Calculated properties

| formula | symmetry | case | theory | remark | lowest optical phonon at the zone centre (negative if imaginary) [cm⁻¹] |
|---|---|---|---|---|---|
| monoclinic C3H6N6O5 | #14 | at 1.5 GPa | rVV10 | - | 42.32 |
| tetragonal Mo2RhCo | #123 | - | PBEsol | - | 140.3 |
| CdSbS2Cl | C2/m | - | MACE-MPA-0 (machine-learned potential) | - | 36.62 |
| CoPt5 | P4/mmm | - | MACE-MPA-0 (machine-learned potential) | - | 53.87 |
| tetragonal BeAl2SiN4 | #121 | - | PET-OMat-S (machine-learned potential) | - | 368.1 |
| tetragonal Ta8Pb | #139 | - | PBEsol | - | 58.61 |
| hexagonal HfV6P4 | #187 | - | PBEsol | - | 84.20 |
| PdNiCuSn | Pmmm | - | PBEsol | - | 114.6 |
| BaIrRhO6 | P-31m | - | SevenNet-l3i5 (machine-learned potential) | - | 46.48 |
| rhombohedral NpO2F2 | #166 | +3% uniaxial strain along [11-20], other dimensions held | MACE-MPA-0+D3(BJ) (machine-learned potential) | - | 136.2 |
| hexagonal Ti4AuAsO2 | #187 | - | MACE-MPA-0 (machine-learned potential) | doubtful: it relaxed to a cell whose proportions differ from the given one's by over 8% | 56.35 |
| tetragonal Nb3TaMo4 | #123 | - | PBEsol | - | 60.61 |
| C4H10N2O4 | P212121 | - | HSE06+D3(BJ) | - | 55.73 |
| trigonal Hg2Cd2SeTe3 | #156 | - | PBEsol | - | 20.03 |
| orthorhombic KCaTa2O6 | #65 | - | SevenNet-0 (machine-learned potential) | - | -68.62 |
| monoclinic Ru3Al5 | #12 | - | PET-OMat-S (machine-learned potential) | - | 101.8 |
| trigonal AlB2NSb2 | #156 | - | PET-MAD-S 1.6 (machine-learned potential) | - | 77.47 |
| tetragonal XeF4 | #87 | - | r2SCAN+D3(BJ) | - | 131.0 |
| rhombohedral NiMn2TiO6 | #146 | - | PET-OMat-S (machine-learned potential) | - | 158.3 |
| ScPo | P63/mmc | - | r2SCAN | - | 70.81 |
| Na3CrF6 | P-31c | - | r2SCAN | - | 69.53 |
| Li3MgIr4Zn4 | Cm | - | SevenNet-l3i5 (machine-learned potential) | - | -84.10 |
| tetragonal Rb2SnBr2I2 | #139 | - | PBEsol | - | 16.93 |
| cubic Ba2FeNbO6 | #225 | - | MACE-MPA-0 (machine-learned potential) | - | 114.7 |